## cesium potassium thallium oxide (CsK3Tl4O4) in P1
DFT (r2SCAN) results
avg. distance from Cs to its 3 NNs: 2.911 Å